Relaxed structures from a DFT study of these cases:
- H2 adsorbed on amorphous MoO3 with 4.1 OH per nm² (a model of molybdenum's native oxide), carrying the product of O-H* + Ru(dmpd)2 → O-Ru(dmpd)* + Hdmpd
- the reaction Ru(dmpd)* + H2 → RuH(dmpd)* + H* (with that H on an atom that held the fragment) on amorphous MoO3 with 4.1 OH per nm² (a model of molybdenum's native oxide), carrying the product of O-H* + Ru(dmpd)2 → O-Ru(dmpd)* + Hdmpd
- the reaction Ru(dmpd)* + H2 → RuH* + Hdmpd on amorphous MoO3 with 4.1 OH per nm² (a model of molybdenum's native oxide), carrying the product of O-H* + Ru(dmpd)2 → O-Ru(dmpd)* + Hdmpd

They can include metastable forms and reference structures, such as a clean host or a free molecule. Learned potentials proposed many of the starting structures, and made any amorphous part.

A slab (C7H16Mo24O75Ru), relaxed in r2SCAN+rVV10 with the first 43 atoms held:
123
Lattice="13 0 0 -6.5 11.2583 0 0 0 30" pbc="T T F"
O -2.151 4.494 6
O -0.95 9.185 7.229
O 8.567 1.091 7.396
Mo -2.117 4.834 7.626
O -1.539 6.527 7.747
O 6.435 5.624 7.984
O 9.152 5.327 8.115
O -0.499 4.087 8.322
O 10.257 3.019 8.43
O 5.813 8.746 8.506
O 2.169 2.164 8.592
O 3.189 4.625 8.637
Mo -1.074 8.255 8.609
O 0.763 7.199 8.722
Mo 8.963 1.84 8.828
O 2.924 8.847 8.979
O 7.749 3.328 9.081
Mo 7.602 5.463 9.164
O -2.623 8.65 9.317
O 4.824 2.537 9.488
Mo 2.947 3.269 9.6
O 0.022 9.267 9.84
O 9.829 0.616 9.915
O -0.38 1.605 9.937
O 7.693 7.056 9.885
Mo 1.635 8.255 9.87
Mo -0.291 3.282 9.985
O -5.095 9.765 10.029
O 7.378 1.193 10.089
Mo 6.277 8.704 10.109
O -2.503 11.09 10.23
Mo 6.331 2.698 10.397
O 1.331 3.843 10.587
O 6.424 4.612 10.554
O -1.199 6.78 10.633
O 5.244 7.024 10.683
O 5.21 9.742 10.908
Mo -3.538 9.984 10.949
O 9.081 5.018 10.977
O -1.529 3.874 11.064
O 2.178 7.141 11.236
O 3.85 4.557 11.278
O 2.118 9.838 11.312
O 3.057 2.062 11.455
Mo 9.023 0.246 11.617
O 9.105 2.458 11.711
Mo 4.911 5.759 11.891
O -2.707 8.581 11.976
O 5.982 2.431 12.052
Mo 9.696 4.044 12.269
Mo -1.484 7.245 12.256
O -4.081 10.917 12.337
O 7.105 8.303 12.356
O 10.332 0.181 12.64
O 0.166 7.775 12.731
O 7.575 0.524 12.858
O -2.075 5.733 12.985
O 0.959 2.243 13.118
O 6.114 5.139 13.081
O 3.903 6.67 13.098
Mo 2.86 1.749 13.156
Mo 1.983 7.084 13.218
O 4.573 0.729 13.625
O 11.134 3.04 13.553
O 8.652 4.404 13.622
O 3.478 3.146 13.851
O 1.435 5.633 13.88
Mo 6.328 1.156 14.018
Mo 7.067 8.389 14.089
Mo -0.489 2.169 14.247
O -1.843 8.032 14.408
O 12.121 0.511 14.503
O 2.165 8.251 14.455
O 6.624 2.793 14.654
O -4.517 9.201 14.721
O 5.603 9.152 14.712
H -1.785 5.434 14.85
O 7.241 6.732 14.824
O 2.197 0.827 14.897
Mo 6.773 4.762 14.905
H -2.207 10.775 14.886
H 2.77 9.656 15.047
O 6.587 0.16 15.346
O 3.241 10.475 15.354
H 8.496 6.927 15.733
O 5.394 4.922 15.811
O -1.687 5.261 15.807
O -2.439 10.399 15.767
O -0.168 2.771 15.862
Mo -2.443 8.406 15.982
Mo 4.87 10.472 16.191
O 8.131 4.568 16.297
O -3.654 6.95 16.251
Mo -4.347 11.06 16.368
O -6.051 10.639 16.557
Mo 9.851 4.798 16.889
O -1.192 8.08 17.041
O 11.312 0.733 17.076
O 10.338 3.149 17.263
H 0.377 5.664 17.409
O -3.786 9.332 17.358
O 4.721 9.259 17.35
H 1.717 3.61 17.53
O 2.504 0.86 17.629
H -4.496 8.777 17.696
Ru -0.754 2.396 17.818
C 1.123 3.234 18.358
O -3.084 5.523 18.421
C 0.162 5.563 18.474
H -0.77 6.076 18.695
C 0.147 4.122 18.881
H 1.641 2.515 18.971
H 0.972 6.063 19.012
H 12.151 0.209 19.473
C -0.418 1.204 19.535
C -0.945 3.618 19.643
H 0.632 1.223 19.792
H -1.746 4.336 19.799
H 9.935 1.034 19.868
C 11.691 2.253 19.886
H 9.602 2.766 20.03
C 10.283 1.965 20.315
H 10.247 1.848 21.401

A slab (H6Mo24O75Ru, net moment 2 μB), relaxed in r2SCAN+rVV10 with the first 43 atoms held:
106
Lattice="13 0 0 -6.5 11.2583 0 0 0 30" pbc="T T F"
O -2.151 4.494 6
O -0.95 9.185 7.229
O 8.567 1.091 7.396
Mo -2.117 4.834 7.626
O -1.539 6.527 7.747
O 6.435 5.624 7.984
O 9.152 5.327 8.115
O -0.499 4.087 8.322
O 10.257 3.019 8.43
O 5.813 8.746 8.506
O 2.169 2.164 8.592
O 3.189 4.625 8.637
Mo -1.074 8.255 8.609
O 0.763 7.199 8.722
Mo 8.963 1.84 8.828
O 2.924 8.847 8.979
O 7.749 3.328 9.081
Mo 7.602 5.463 9.164
O -2.623 8.65 9.317
O 4.824 2.537 9.488
Mo 2.947 3.269 9.6
O 0.022 9.267 9.84
O 9.829 0.616 9.915
O -0.38 1.605 9.937
O 7.693 7.056 9.885
Mo 1.635 8.255 9.87
Mo -0.291 3.282 9.985
O -5.095 9.765 10.029
O 7.378 1.193 10.089
Mo 6.277 8.704 10.109
O -2.503 11.09 10.23
Mo 6.331 2.698 10.397
O 1.331 3.843 10.587
O 6.424 4.612 10.554
O -1.199 6.78 10.633
O 5.244 7.024 10.683
O 5.21 9.742 10.908
Mo -3.538 9.984 10.949
O 9.081 5.018 10.977
O -1.529 3.874 11.064
O 2.178 7.141 11.236
O 3.85 4.557 11.278
O 2.118 9.838 11.312
O 3.043 2.049 11.442
Mo 9.035 0.243 11.626
O 9.138 2.446 11.711
Mo 4.917 5.754 11.9
O -2.7 8.605 11.995
O 5.974 2.43 12.052
Mo 9.693 4.051 12.262
Mo -1.499 7.246 12.255
O -4.102 10.897 12.34
O 7.112 8.251 12.391
O 10.342 0.173 12.664
O 7.571 0.523 12.846
O 0.165 7.729 12.768
O 0.811 2 12.947
O -2.155 5.777 12.949
Mo 2.799 1.705 13.127
O 6.096 5.153 13.12
O 3.874 6.648 13.095
Mo 1.93 6.939 13.205
O -1.821 3.178 13.532
O 4.508 0.789 13.63
O 8.605 4.382 13.579
O 1.382 5.412 13.66
O 3.236 3.154 13.848
Mo 6.301 1.142 13.999
Mo 7.14 8.35 14.119
Mo -0.504 2.218 14.181
O -1.832 8.111 14.526
O 2.083 7.928 14.602
O 6.654 2.747 14.656
O -4.403 9.104 14.665
O 11.803 0.748 14.834
O 5.778 9.326 14.781
O 2.071 0.831 14.884
Mo 6.858 4.728 14.937
O 7.24 6.729 14.91
H -2.328 10.854 14.966
H 2.695 9.161 15.198
O 6.523 0.105 15.301
O 3.179 9.977 15.564
O 0.108 2.983 15.663
O -2.573 10.503 15.849
O 5.5 4.833 15.882
H -0.714 4.905 15.905
O -1.488 5.471 16.043
H 8.557 6.858 15.997
Mo -2.512 8.479 16.061
O 8.304 4.493 16.208
Mo 4.805 10.095 16.343
Mo 2.093 0.024 16.484
O -3.576 6.908 16.458
O -6.201 11.063 16.818
O 10.717 3.047 16.896
Mo 10.025 4.674 16.905
Ru -0.853 1.652 16.981
O -1.275 8.313 17.163
O 4.957 8.76 17.332
O -4.02 9.464 17.326
O 10.983 0.231 17.476
O 2.59 1.174 17.583
H -4.659 9.002 17.88
H -0.397 2.245 18.359
O 9.947 5.09 18.528
